Calculated properties

[LDA] CuIn2AsSe2 (I-4m2): shear modulus (Hill average) = 24.86 GPa, Young's modulus (Hill average) = 66.12 GPa, elastic constant C11 = 106.8 GPa, elastic constant C12 = 34.65 GPa, elastic constant C13 = 53.97 GPa, elastic constant C33 = 83.79 GPa